| Crystal | Space group | Functional | Result |
|---|---|---|---|
| CaRuIrAs2 | I-4m2 | r2SCAN meta-GGA | partial DOS of Ca 3d states at E_F per eV and Ca atom 0.32; partial DOS of Ru 4d states at E_F per eV and Ru atom 0.46; partial DOS of Ir 5d states at E_F per eV and Ir atom 0.26; partial DOS of As 4s states at E_F per eV and As atom 0.039; partial DOS of As 4p states at E_F per eV and As atom 0.23 |
| FePd3As2 | C2/m | r2SCAN meta-GGA | partial DOS of Fe 3d states at E_F per eV and Fe atom 0.50; partial DOS of Pd 4d states at E_F per eV and Pd atom 0.21; partial DOS of As 4s states at E_F per eV and As atom 0.038; partial DOS of As 4p states at E_F per eV and As atom 0.18 |